DFT results

| Formula | Case | Theory | Remark | Result |
|---|---|---|---|---|
| amorphous HfO2 with 6.7 OH per nm² | reaction O-H* + Hf(MeCp)2Me(OMe) → O-Hf(MeCp)2(OMe)* + CH4 (Hf(MeCp)2Me(OMe) = methoxo(methyl)bis(methylcyclopentadienyl)hafnium) at a full inhibitor layer of acetylacetone (enol) (bound by Hacac + OH* → C5H7O2* + H2O; 3.3 per nm²), less one molecule per cell,, 1.19 nm² cell | HSE06-D3(BJ)//r2SCAN+rVV10 | not checked against measurements; one patch of a glass that a learned potential made | final-state energy with products adsorbed, relative to reactants at infinite separation -1.01 eV |
| the reaction Ru(C2H5)Cp(CO)2* → Ru(cyclo[CCHCHCHCH])(C2H5)(CO)2* + H* on Ru(0001) | - | rev-vdW-DF2 | this method puts whole depositions too far uphill; a ligand is bound by another atom than usual | ΔE_rxn (species adsorbed separately) -1.62 eV |